isolated Zn atom on substrate-free 1H-WSe$_2$ single layer with a through-thickness Se divacancy, one Se atom missing from each face at the same lateral site (adsorbed state, 79-atom supercell of the sheet) was studied in HSE06+rVV10 on r²SCAN+rVV10 geometries, where its HOMO energy referenced to vacuum at the atom-bearing face equals -4.99 eV and its LUMO energy referenced to vacuum at the atom-bearing face equals -4.14 eV.
Within PBE0-D3(BJ)//ωB97X-D3(BJ), the gas-phase dissociative ionization e⁻ + GeH3Me → GeH3⁺ + CH3 + 2 e⁻ (remark: not checked against measurements) is found to have a thermochemical threshold at 0 K of 11.25 eV.
A C atom (in CH; bonded to H, and to O and Ir of the surface) of reacted CH2 (split into CH (on Ir and O) and H (on Ir)) on Ir(111)-(2×2) with 0.25 ML of O in fcc sites (surface coverage 0.98 nm⁻²) was studied in r²SCAN ΔSCF on r²SCAN+rVV10 geometries (remark: other products may be lower), where its BE(C 1s) relative to the Fermi edge with single-line experimental calibration equals 285.20 eV.
gaseous Ge(OH)(OtBu) (name: (tert-butoxo)(hydroxo)germanium) was studied in ωB97M-V//ωB97X-D3(BJ), where its Ge(4p) character of the attached electron's orbital at the anion's equilibrium geometry equals 85 %, its O(2p) character of the attached electron's orbital at the anion's equilibrium geometry equals 8 %, its fraction of the relaxed anion's excess-electron orbital outside the occupied free-atom shells equals 4 % and its √⟨r²⟩ of the excess-electron orbital at the anion's equilibrium structure equals 2.1 angstrom.
Within PBE0-D3(BJ)//ωB97X-D3(BJ), the gas-phase electron-impact ion-pair formation e⁻ + (ZnF$_2$)2 → ZnF$_2$⁺ + ZnF$_2$⁻ + e⁻ (remark: not checked against measurements) is found to have a thermochemical threshold at 0 K of 13.47 eV.
Within PBEsol (partly with r²SCAN force constants) + T-matrix and Boltzmann transport, Ge substituting for C (Ge$_{C}$) in 3C-CSi in F$\bar{4}$3m (1 × 10^20 defects per cm^3, each with charge +2 and 2 unpaired electrons, no phonon scattering by free carriers) (remark: the same calculation in r2SCAN missed its lab check on dopants that give free carriers; leaves out scattering by the defect's spin or reorientation; rough, as its electronic state depends on the k-points) is found to have an average defect scattering rate of 2 THz phonons from mass contrast alone of 0.41 ns⁻¹, an average defect scattering rate of 3 THz phonons from mass contrast alone of 2.8 ns⁻¹, an average defect scattering rate of 4 THz phonons from mass contrast alone of 15 ns⁻¹, an average defect scattering rate of 6 THz phonons from mass contrast alone of 220 ns⁻¹, an average defect scattering rate of 8 THz phonons from mass contrast alone of 92 ns⁻¹ and an average defect scattering rate of 12 THz phonons from mass contrast alone of 66 ns⁻¹.
Within r²SCAN on r²SCAN+rVV10 geometries, an Al atom (bonded to 2 C and Cl, and to O of the surface) of intact adsorbed AlMe2Cl on (111) facet of MgO, hydroxylated to 13.1 bridging OH per nm² (surface coverage 1.09 nm⁻²) is found to have a net Bader charge of the aluminum atom in the ground state of 2.35 e, an Al Bader charge (core-hole state, incl. hole charge) of 2.48 e and a core-hole-induced increase in the adsorbate's Bader electron count (overestimates CT) of 0.17.
Within ωB97M-V/SMD//B3LYP-D4 with no outer waters, the aqueous equilibrium [Zr(OH)2(H2O)6]²⁺ + C2H4O2 ⇌ [Zr(C2H3O2)(OH)(H2O)6]²⁺ + H2O (ligand, in any protonation state: acetate) (remark: not checked against measurements, and ωB97M-V/SMD's mean absolute error on binding constants is 8.1 log units) is found to have a log K$_{eq}$ at 25 °C of 1.3 and a ΔG° of reaction at 25 °C of -7.5 kJ mol⁻¹.